We ran ωB97M-V//ωB97X-D3(BJ) on gas-phase decomposition of the BCl2(O2CH)⁻ anion to O2CH⁻ and neutral BCl2 (remark: not checked against measurements) and found that its dissociation energy D_0 is 3.01 eV.
We ran r2SCAN+rVV10 on MoO2Cl2 adsorbed on a full inhibitor layer of bis(dimethylamino)dimethylsilane (bound by SiMe2(NMe2)2 → SiC6H17N2* + ½ H2; 1.9 per nm²), less one molecule per cell, on bare Ru(0001) (1.57 nm² cell) (remark: not checked against measurements) and found that its ΔE_ads for the molecularly adsorbed state (negative = stable) is -3.65 eV.
We ran optB88-vdW//r2SCAN+rVV10 on MoCl5 adsorbed on a full inhibitor layer of acetic acid (bound by AcOH + OH* → C2H3O2* + H2O; 5.7 per nm²), less one molecule per cell, on wurtzite CoO(0001) with 5.7 bridging OH per nm² (a model of cobalt's native oxide) (1.40 nm² cell) (remark: not checked against measurements; it binds more strongly between the inhibitors; this method nearly closes the oxide's gap) and found that its ΔE_ads for the molecularly adsorbed state (negative = stable) is -1.51 eV.
When one impact of a neutral 50 eV Ar atom on bare m-HfO2(-111) surface (incident along the normal, on a line that passes 0.83 Å from O 1.0 Å below the top and 1.46 Å from Hf 1.5 Å below the top, slab at 0 K, at the moment of the greatest force on the projectile) is calculated with r2SCAN+rVV10 on r2SCAN geometries (remark: not checked against measurements; one trajectory, not a mean), the E_pot − E_pot(slab at rest, projectile at ∞) is 22.34 eV.
When the aqueous cleavage of the Si-O bond of Si(OSiH3)F2-OSiH3 (a cluster model of SiO2) by HF with HCl (3 further explicit waters, etchant at 1 mol/L, its parts already together, associative path) is calculated with PBE0-D3(BJ)/SMD//B3LYP-D4 (remark: this method missed its lab check), the ΔG of the product complex vs. separated reactants (25 °C) is 38.1 kJ mol⁻¹.
We ran ωB97M-V//ωB97X-D3(BJ) on the gas-phase dissociative ionization e⁻ + SiH3(OtBu) → SiH2(OtBu) + H⁺ + 2 e⁻ (remark: not checked against measurements) and found that its minimum energy thermochemically required for the reaction at 0 K is 17.39 eV.
We ran HSE06 on free-standing 2H-WSe2 monolayer with F at the Se site (remark: a charge is only barely stable) and found that its favored charge state with the Fermi energy at the gap centre is 0.00 e, its q_max (stable charge states) is 1 e and its smallest stable q (signed) is -1 e.
We ran B2GP-PLYP-D3(BJ)//ωB97X-D3(BJ) on gaseous Co(C2H4) (name: (ethylene)cobalt) (remark: a ground state's spin is unsure) and found that its electronic energy difference E(quartet) − E(doublet) is -0.09 eV.
When the gas-phase dissociative electron attachment e⁻ + Ni(OMe) → Ni + OCH3⁻ is calculated with CCSD(T)//ωB97X-D3(BJ) (remark: not checked against measurements; spin-contaminated), the minimum energy thermochemically required for the reaction at 0 K is 1.34 eV.
When the aqueous cleavage of the Ge-Ge bond of Ge(GeH3)(OH)2-GeH3 (a cluster model of germanium) by HF (3 further explicit waters, etchant at 1 mol/L, associative path) is calculated with ωB97M-V/SMD//B3LYP-D4 (remark: this method missed its lab check), the Gibbs free energy of association of the separated reactants into the reactant complex at 25 °C is 11.4 kJ mol⁻¹, the relative free energy ΔG of the adduct IM1 at 25 °C (separated reactants taken as zero) is 58.1 kJ mol⁻¹, the ΔG_TS2 (Ge-Ge breaking, T = 25 °C, relative to the free reactants) is 127.6 kJ mol⁻¹, the relative free energy of the bond-cleaved second intermediate bearing a new group on its center (25 °C, sum of isolated reactants set to zero) is 123.4 kJ mol⁻¹, the ΔG(separated reactants → TS3) at 25 °C with 2 H transfers in TS3 is 130.4 kJ mol⁻¹ and the ΔG of the product complex vs. separated reactants (25 °C) is -6.5 kJ mol⁻¹.
When the initial uptake of MoOCl4 with no inhibitor on bare Mo(110) versus amorphous SiO2 with 4.1 Si-CH3 per nm² (under 10 Pa of precursor) is calculated with transition-state theory on rev-vdW-DF2//r2SCAN+rVV10 (no better than guessing on published processes) (remark: this method missed its lab check on sticking probabilities; first steps on ideal surfaces, not a film's selectivity; one patch of a glass that a learned potential made; the limits are for a further step that takes 1 s or no time; the slab may have a lower form; this approach missed its lab check on selectivity; uptake on Mo(110) may be too high), the lower limit of log10 of the uptake rate on Mo(110) over that on methylated SiO2 (250 °C) is 13.2, the lower limit of log10 of the uptake rate on Mo(110) over that on methylated SiO2 (400 °C) is 11.1, the lower limit of log10 of the uptake rate on Mo(110) over that on methylated SiO2 (550 °C) is 9.7, the upper limit of log10 of the uptake rate on Mo(110) over that on methylated SiO2 (250 °C) is 18.4, the upper limit of log10 of the uptake rate on Mo(110) over that on methylated SiO2 (400 °C) is 15.2 and the upper limit of log10 of the uptake rate on Mo(110) over that on methylated SiO2 (550 °C) is 14.8.
When the reaction Mo(PhEt)2(g) + 2 chd(g) → Mo(s) + 2 cyclo[C(CHCH2)CHCHCHCHCH](g) + 2 cyclo[CH2CH2CH2CH2CHCH](g) (PhEt: ethylbenzene, chd: 1,3-cyclohexadiene) is calculated with r2SCAN+rVV10//rev-vdW-DF2 (remark: this method missed its lab check, putting depositions too far uphill), the electronic reaction energy ΔE_r is -1.20 eV, the ΔG_rxn (200 °C, each gas at 1 bar) is -2.11 eV, the ΔG_rxn (300 °C, each gas at 1 bar) is -2.31 eV and the ΔG_rxn (400 °C, each gas at 1 bar) is -2.49 eV.